First-principles data

Formula; Space group; System; Functional; Remark; ΔE_sub [eV]
orthorhombic Ag2O3; Fdd2; Hf_{Ag}, 1/12 substitution; r2SCAN meta-GGA; doubtful; -10.2
Cr2WMoC4; Pmm2; Ni substituting for Cr (site 2 of 2), 1 in 8; SevenNet-l3i5 (machine-learned potential); -; 1.9